DFT results

Q: What does r2SCAN+rVV10 give for Cs2CoCrS4 in Fddd?
A: The largest atomic magnetic moment is 2.14 Bohr magnetons, the magnetisation μ0M is 0.00 T and the energy of the lowest non-ferromagnetic order relative to the ferromagnetic state is -66 meV per magnetic atom.

Q: What does DFT-r2SCAN give for orthorhombic Cs2PbO3 in Cmcm, orthorhombic?
A: The mass per unit volume is 6.37 g/cm^3, the E_hull (compound itself excluded from the hull) is -71 meV atom⁻¹ and the atomisation energy per atom is 3.47 eV/atom.

Q: What does DFT-HSE06 give for tetragonal Li2PdO2 in P-4m2, tetragonal?
A: The calculated minimum direct band gap is 1.75 eV.

Q: What does r2SCAN+U give for orthorhombic AgFe2F7 in Cmc21, orthorhombic?
A: The magnetization M is 0.00 μ_B/atom.